Simulation summary

| Compound | Symmetry | Functional | Energy relative to the composition-weighted average of AlN and InN in their F-43m forms [meV per atom] |
|---|---|---|---|
| ordered Al0.5In0.5N | P-4m2 | RPA@r2SCAN | 59.75 |